Simulation summary

## solid Zr(C4H9Se)2(C5H5)2 (C4H9Se has SMILES CC(C)(C)[Se-]), molecular crystal, space group P41212, 4 formula units per primitive cell
rev-vdW-DF2 results
⟨Zr–Se⟩: 2.660 Å
⟨Zr–C⟩: 2.528 Å
shortest intermolecular C···H distance: 2.69 Å
shortest intermolecular Se···H distance: 2.80 Å
shortest intermolecular d(C···C): 3.46 Å

## dissociation of adsorbed Hf(HN(CH3)2)(NH2) into adsorbed Hf(NH2) and adsorbed HN(CH3)2 on Hf/N-terminated HfN(100)
harmonic transition-state theory on RPBE//rev-vdW-DF2 results
remark: the program warned about an electronic state; no saddle, as the path falls straight to the products
log10 of the forward rate constant in s⁻¹ at 200 °C: -0.4
log10 of the forward rate constant in s⁻¹ at 300 °C: 1.7
log10 of the forward rate constant in s⁻¹ at 400 °C: 3.1
log10 kb (s⁻¹ per site, unit coverages) at 300 °C: 6.1

## single Ru adatom on uncoated GaN(10-10), unreacted with the surface
HSE06+D3(BJ)//r2SCAN+rVV10 results
remark: the same calculation in r2SCAN+rVV10 missed its lab check
adatom adsorption energy vs. free atom, sign chosen so that positive means bound: 2.76 eV

## aqueous cleavage of the Si-O bond of Si(OSiH3)2(CH3)-OSiH3 (a cluster model of a low-k organosilicate) by HF with acetic acid, 3 further explicit waters, etchant at 1 mol/L, its parts already together, associative path
ωB97M-V/C-PCM//B3LYP-D4 results
remark: this method missed its lab check
Gibbs free energy of the reactant complex relative to the separated reactants at 25 °C: 37.0 kJ mol⁻¹
ΔG_TS1 vs. isolated reactants (Si–F bond making plus 2 H transfers, T = 25 °C): 82.1 kJ mol⁻¹
ΔG for forming the first intermediate, an adduct, from the separate reactants at 25 °C: 74.8 kJ mol⁻¹
G_rel of the 2nd TS (H transfer, 25 °C, reference: reactants at infinite separation): 79.2 kJ mol⁻¹
ΔG(separated reactants → adduct Int2) at 25 °C: 57.7 kJ mol⁻¹
product-complex free energy at 25 °C, referenced to the free reactants: 31.6 kJ mol⁻¹

## GaAs, Cr-for-Ga substitution, net spin 2 μB at charge +1 and 3 μB at charge 0
r²SCAN results
remark: may be a broken-symmetry spin state; this method missed its lab check
ε(+/0) − Ev: 0.12 eV
Ec − ε(+/0): 0.84 eV
experimental value: GaAs (F-43m): defect level above the valence band 0.4 eV (for Cr, donor, substitutional, absorption photoionization), defect level above the valence band 0.5 eV (for Cr, hole trap, donor-like, Cr3+/Cr4+ level of isolated Cr on Ga site, approximate, photocapacitance and DLTS)

## electron-induced loss of a singly charged chlorine cation from gas-phase SCl3 leaving neutral SCl2 and 2 free electrons
CCSD(T)//ωB97X-D3(BJ) results
remark: not checked against measurements
thermochemical reaction threshold ΔE(0 K): 13.51 eV

## methylated amorphous SiO2 (a model of SiOCH), with 2.8 Si-CH3 and 1.4 OH per nm², inhibitor layer of hexamethyldisilazane (bound by SiMe3(NHSiMe3) + H* → SiC3H9* + SiC3H11N), 1.45 nm² cell
rev-vdW-DF2//r2SCAN+rVV10 results
remark: r2SCAN+rVV10 missed its lab check on layers' densities and losses; another form might fill its gaps; one patch of a glass that a learned potential made; the slab may have a lower form
number of molecules per unit area at saturation (until sites run out or further molecules gain over 0.5 eV less than the first): 0.7 molecules per nm²

## amorphous In-Ga-Zn oxide (In:Ga:Zn = 1:1:4), O atom (bonded to 1 Ga and 3 Zn; 3.17 Å from the defect) at an O vacancy (charge 0; the missing O was bonded to 1 Ga and 2 Zn; nearest metals Ga at 1.5 Å, Zn at 1.7 Å, Zn at 1.7 Å, Zn at 3.4 Å and Zn at 3.4 Å)
r²SCAN results
remark: not checked against measurements; a learned potential made the glass; with the core hole its sign may differ
initial-state chemical shift of the O 1s binding energy from its mean in the defect-free film: -0.32 eV
initial-state contribution to the O 1s binding energy shift, referenced to the same atom with no defect present: 0.06 eV

## gaseous Se(OH)(OiPr), name: hydroxo(isopropoxo)selenium
CCSD(T)//ωB97X-D3(BJ) results
remark: not checked against measurements; the ion is at best metastable
ionization energy (adiabatic): 8.27 eV

## gas-phase ligand exchange Cu(Me-amd) + Al(CH3)3 → Cu(CH3) + Al(Me-amd)(CH3)2, Me-amd: N,N'-dimethylacetamidinate
PBE0-D3(BJ)//ωB97X-D3(BJ) results
remark: not checked against measurements
298 K enthalpy of the transition structure for elementary step 2 of 2 on the singlet PES relative to infinitely separated reactants: -211.4 kJ mol⁻¹

## amorphous In-Ga-Zn oxide (In:Ga:Zn = 2:2:1), O atom (bonded to 1 In, 2 Ga and 1 Zn; 2.56 Å from the defect) at interstitial H (charge +1; as a hydroxyl; nearest metals Ga at 2.3 Å, Ga at 2.3 Å, Zn at 2.4 Å, Zn at 2.5 Å and In at 2.6 Å)
HSE06 on r2SCAN geometries results
remark: such values missed their lab check; a learned potential made the glass; includes a lasting rearrangement of the glass; the sign means little, as η is near 1
¹⁷O C_Q: -4.03 MHz

## tetragonal BaTiO3 in P4mm, C-for-O substitution, on the 2c site with 2 Ti neighbours at a mean 1.99 Å
HSE06 results
remark: the perfect host is probably unstable at 0 K
nearest-neighbor C-O distance (charge state +4): 1.26 Å
displacement of C from the lattice site in charge state +4: 0.97 Å
nearest-neighbor C-Ti distance (charge state -2): 1.89 Å
displacement of C from the lattice site in charge state -2: 0.02 Å

## reaction 8 Al(C2H5)3(g) + RuCl2(CO)3(g) → RuAl6(s) + 2 AlCl(g) + 12 C2H4(g) + 12 C2H6(g) + 3 CO(g)
RPBE//rev-vdW-DF2 results
remark: this method missed its lab check, putting depositions too far uphill
electronic contribution to the reaction energy: -0.17 eV
ΔG_rxn (200 °C, each gas at 1 bar): -12.94 eV
ΔG_rxn (300 °C, each gas at 1 bar): -15.42 eV
ΔG_rxn (400 °C, each gas at 1 bar): -17.83 eV

## clean Ru(0001), ordered monolayer of the thiol C8H18S (R-SH → RS* + ½ H2, R = octyl), 4.54 molecules per nm², 2 per cell
rev-vdW-DF2 results
remark: not checked against measurements
energy change per molecule on reaction of the gas with the uncoated surface (negative if energy is released): -2.74 eV
grafting energy per unit area from the vapour onto the ungrafted surface (negative = favourable): -12.4 eV/nm²
bare-surface work function Φ0: 5.34 eV

## unsaturated bond on a Ge atom bonded to three O atoms, close to the interface of GeO2 on Ge(001), 3.7 Å into the amorphous GeO2 from interface 2, total charge +1, reaction: Ge-H + H on an anion → bare Ge + H2
HSE06 results
remark: one path at one site in one model; not checked against measurements
IS energy vs. isolated DB⁰ + H2(g) + h⁺ at the Ge VBM: -1.19 eV
saddle-point energy measured from the separated neutral dangling bond, H2 in vacuum and a hole at the valence band maximum of germanium: 0.29 eV
energy of the reaction end point, taking the isolated charge-neutral dangling bond plus H2(g) plus a hole at the germanium VBM as zero: 0.25 eV

## the product complex of the gas-phase reaction Ru(EtCp)(dmpd) + Si(NH2)4 → Ru(NHSi(NH2)3)(EtCp) + Hdmpd, singlet; second reactant: a molecular model of an amino group; surface modeled: silicon nitride; Hdmpd: 2,4-dimethyl-1,3-pentadiene, dmpd: 2,4-dimethylpentadienyl
r2SCAN-D4//ωB97X-D3(BJ) results
remark: not checked against measurements
298 K enthalpy referenced to the isolated reactants: 54.3 kJ mol⁻¹

## gas-phase reaction ZnHF → Zn + HF
transition-state theory on r2SCAN-D4//PBE0-D3(BJ) results
remark: not checked against measurements
log10[k∞(200 °C)/s⁻¹]: -15.4
log10[k∞(300 °C)/s⁻¹]: -10.3
log10[k∞(400 °C)/s⁻¹]: -6.6

## aqueous cleavage of the Hf-O bond of Hf(OH)3-OY(OH)2(H2O) (a cluster model of doped or mixed HfO2) by OH⁻, 3 further explicit waters, etchant at 1 mol/L, hydrolysis
ωB97M-V/SMD//B3LYP-D4 results
remark: this method missed its lab check; the change with temperature is unreliable; the metal has fewer neighbors than in many solids, so may react far more easily than its film; the metal may hold too few waters; ωB97M-V's barriers on metals are below measured ones; forms with a further bridge, which can be much lower, were left out
effective activation Gibbs energy at 80 °C (maximum rise above the lowest preceding minimum, reactants included): 64.9 kJ mol⁻¹
log10 k (Eyring, per bond, k in s⁻¹, 80 °C, 1 M etchant): 3.3

## o-HfO2 (Pca2₁, polar), (101) film at +1% biaxial strain, single domain, axis 1 the long one and 3 along the polarization as counted from fluorite
r²SCAN results
remark: not checked against measurements
elastic stiffness coefficient c11 (Voigt notation): 359 GPa
elastic stiffness coefficient c22 (Voigt notation): 416 GPa
elastic stiffness coefficient c33 (Voigt notation): 405 GPa
elastic stiffness coefficient c23 (Voigt notation): 127 GPa
elastic stiffness coefficient c13 (Voigt notation): 100 GPa
elastic stiffness coefficient c12 (Voigt notation): 129 GPa

## dissociation of adsorbed BF2 into adsorbed BF and F on Ir(211)
optB88-vdW//rev-vdW-DF2 results
remark: not checked against measurements
ΔrE for separately adsorbed species: 0.18 eV

## polar orthorhombic ZrO2 (space group Pca2_1) with 3.12% of the cations replaced by Al and 3.12% by Ta, stress-free, one quasi-random Zr30AlTaO64 cell, single domain, axis 1 the long one and 3 along the polarization as counted from fluorite
GGA-PBEsol results
remark: not checked against measurements
d33: -2.5 pm/V
d31: -3.8 pm/V
d32: -3.0 pm/V
d15: -4.1 pm/V
d24: 10.7 pm/V
effective d33,f of a film clamped by its substrate, along c: -4.55 pm/V

## α-Al2O3 in R-3c, La-for-Al substitution, charge 0, atom: O with 4 Al at 1.88 to 2.09 Å and 1 La at 2.85 Å, 2.9 Å from the defect
r²SCAN results
ground-state q_Bader(O): -1.67 e
Bader charge difference Δq of O (defective minus pristine crystal): 0.00 e

## gas-phase reaction CrCp2 + HF → CrCpF + CpH
PBE0-D3(BJ) results
remark: a ground state's spin is unsure
imaginary frequency of the transition state (absolute value): 1034 cm^-1
interatomic distance between fluorine and hydrogen in the transition state, for the bond that breaks: 1.154 Å
interatomic distance between chromium and carbon in the transition state, for the bond that breaks: 2.834 Å
forming C-H bond length in the transition state: 1.397 Å
forming Cr-F bond length in the transition state: 1.996 Å

## InGaZnO4 (amorphous, low density, 5.53 g/cm³), O atom (bonded to 4 In; 3.52 Å from the defect) at interstitial H (charge -1; as a hydroxyl; nearest metals Ga at 2.4 Å, In at 2.6 Å, In at 2.7 Å, Ga at 2.7 Å and Ga at 2.9 Å)
r²SCAN results
remark: not checked against measurements; a learned potential made the glass; metals trap two of the electrons, and in HSE06 such forms are almost never as stable as charge +1; without the cell's charged background, about 0.2 eV higher per unit of positive charge; with the core hole its sign may differ
initial-state chemical shift of the O 1s binding energy from its mean in the defect-free film: -0.17 eV
initial-state contribution to the O 1s binding energy shift, referenced to the same atom with no defect present: -0.25 eV

## 4H-SiC in P63mc, Be on Si's site, 4H polytype, hexagonal (h) Si site, charge -2, no free-carrier scattering, 1e20 defects/cm³
r2SCAN + T-matrix and Boltzmann transport results
remark: this method missed its lab check on dopants that give free carriers; the defect's scattering is probably a little low; the change in the bonds probably reaches beyond the atoms calculated
average inverse phonon lifetime due to defects at 2 THz: 0.056 ns⁻¹
average inverse phonon lifetime due to defects at 3 THz: 0.27 ns⁻¹
average inverse phonon lifetime due to defects at 4 THz: 0.80 ns⁻¹
average inverse phonon lifetime due to defects at 6 THz: 4.1 ns⁻¹
average inverse phonon lifetime due to defects at 8 THz: 19 ns⁻¹
average inverse phonon lifetime due to defects at 12 THz: 77 ns⁻¹

## disordered RuO2 layer on Ru(0001), with 3.8 OH per nm² (a model of ruthenium's native oxide), tricarbonyl(trimethylenemethane)ruthenium adsorbed on a full inhibitor layer of (dimethylamino)trimethylsilane (bound by SiMe3(NMe2) + H* → SiC3H9* + C2H7N; 2.5 per nm²), less one molecule per cell,, 1.57 nm² cell
rev-vdW-DF2//r2SCAN+rVV10 results
remark: not checked against measurements; its electronic state is in doubt; one patch of a glass that a learned potential made
molecular adsorption energy, E(surface + molecule) − E(surface) − E(molecule): -0.18 eV

## elementary step *RhCl3 + *SiH3 → *RhCl2 + *SiH3Cl on the Si-terminated RhSi(011) surface (MnP structure, b < a < c)
r2SCAN+rVV10//rev-vdW-DF2 results
remark: this method puts whole depositions too far uphill
ΔrE for separately adsorbed species: 0.36 eV

## sinoite (Si2N2O), C-for-N substitution neighboring a H interstitial, charge 0, atom: N with 3 Si at 1.73 to 1.74 Å, 2.7 Å from the defect
PBEsol ΔSCF on r2SCAN geometries results
remark: such values missed their lab check
N 1s core-level shift (CLS) referenced to the ideal bulk crystal: 0.15 eV

## COH adsorbed on Ni/Si-terminated NiSi(111)
rev-vdW-DF2 results
remark: this method missed its lab check
formation energy (gas-phase references: CH4, H2O, H2): 2.03 eV

## gas-phase dissociative electron attachment e⁻ + AuMe2(PMe3) → AuMe2⁻ + PMe3
ωB97M-V//ωB97X-D3(BJ) results
remark: not checked against measurements
thermochemical reaction threshold ΔE(0 K): -1.60 eV

## bcc W Σ3(111)[1-10] symmetric tilt grain boundary with interstitial C, one C atom per 0.17 nm² of boundary, pulled along its normal at 0 K with the lateral lattice held, 30-site bicrystal 4.5 Å across at its narrowest with boundaries 14 Å apart, strain counted from the clean bicrystal's length
r²SCAN results
remark: a rearranged structure's, as it gave way in part first, so it may depend much on the loading steps
distance between the C-W neighbours that the load stretches most (at the highest stress): 3.88 Å
radius of the largest void, to the nearest nucleus (at the highest stress): 2.4 Å
largest lateral slip between neighbouring atoms (at the highest stress): 1.4 Å

## Cl-Si(100)(2×1) with one Si-Cl bond on each dimer atom, one impact of a neutral 25 eV Ar atom, incident along the normal, aimed at a point 0.1 Å from the middle of the widest gap between the top atoms, on a line that passes 1.90 Å from Si 1.2 Å below the top and 0.15 Å from Si 2.5 Å below the top, slab at 0 K, depths below the host's highest atom, negative above it
r2SCAN molecular dynamics results
remark: the slab is thin for this impact; one trajectory, not a mean
depth of the impinging particle after 37.3 fs of simulation time: -0.71 Å
depth of the impinging particle after 43.4 fs of simulation time: -0.07 Å
depth of the impinging particle after 56.9 fs of simulation time: 1.07 Å
depth of the impinging particle after 102.7 fs of simulation time: 1.72 Å
depth of the impinging particle after 268.3 fs of simulation time: 2.90 Å
depth of the impinging particle after 388 fs of simulation time: 4.04 Å